formula, functional, remark, lg(k_des/s⁻¹) at T = 200 °C, lg(k_des/s⁻¹) at T = 300 °C, lg(k_des/s⁻¹) at T = 400 °C
MoOBr4 on the (110) surface of molybdenum, detailed balance with unit sticking on RPBE//rev-vdW-DF2, "the same calculation in rev-vdW-DF2 missed its lab check on binding energies; some starts fell apart, so it may be short-lived", -27.2, -19.4, -14.0